First-principles data

tetragonal Au3Lu2Y [P4/mmm] | optB88-vdW | E_f -0.9 eV/atom
rhombohedral Al2BCMn6 [R-3m] | PET-OMat-S (machine-learned potential) | E_f -0.2 eV/atom
Ti2MoCo6Ni3 [R3m] | PBEsol | E_f -0.3 eV/atom
rhombohedral AgInSn [R3m] | RPA@r2SCAN | E_f 0.1 eV/atom
monoclinic BiBr2SbSr4 [P2_1/m] | PET-OMat-S (machine-learned potential) | E_f -1.4 eV/atom
WCr3P6Sb2 [Cm] | HSE06 (remark: doubtful: it includes the strain energy of another functional's geometry) | E_f 0.0 eV/atom
InGa6P7 [R3m] | PBEsol | E_f -0.4 eV/atom
tetragonal CuFePt6 [P4/mmm] | PET-OMat-S (machine-learned potential) | E_f -0.2 eV/atom
tetragonal Al4Mn3PdY2 [P-4m2] | HSE06 | E_f -0.4 eV/atom
Na2TlInCl4 [Imma] | r2SCAN | E_f -1.5 eV/atom
orthorhombic In7Sn5 [Pmm2] | r2SCAN+SOC | E_f 0.1 eV/atom
tetragonal SiW [P4/nmm] | PBEsol | E_f -0.3 eV/atom